HSE06+D3(BJ) run on C8H6Se2 (P21/c), on the lattice of C8H6S2 finished: computed electronic band gap = 3.09 eV
HSE06+BSE run on ZnH₁₂TeO₉ (R3), 3 GPa finished: ground-state direct-exciton binding energy = 1.861 eV, energy of the lowest optically active exciton = 4.072 eV, BSE refractive index at 589 nm = 1.731
r2SCAN run on intermetallic Ni₃In₄Sn (P4mm) finished: volume = 18.1 A^3/atom
PBEsol run on Rb₃NbSe₂Te₂ (Fmm2) finished: directional harmonic mean hole mass ⟨1/mh*⟩⁻¹ = 0.886 m0
SevenNet-l3i5 (machine-learned potential) run on Mg₄Cd₃Se₅Te₂ (R3m) finished: volume = 23.7 A^3/atom
Hartree-Fock run on chalcopyrite AgGaSe2 (I-42d), +0.75% shear strain between [110] and [001] finished: computed direct gap Eg,dir = 7.841 eV; vs experimental value: unstrained AgGaSe2 (chalcopyrite, I-42d): band gap 1.83 eV (300 K)
rev-vdW-DF2 run on hafnium vanadium zirconium sulfide (HfVZr₃S₁₀) (P3m1) finished: E_form = -1.53 eV per atom
r2SCAN run on intermetallic Pt₂NiAl₃ (P4̄m2), 8 GPa finished: a-axis length = 3.995 angstrom, c lattice constant = 5.891 angstrom, mass per unit volume = 9.355 g/cc, mean NN distance = 2.481 angstrom, minimum distance from Ni to its nearest neighbors = 2.486 angstrom, largest Ni–ligand distance in the first coordination shell = 2.486 angstrom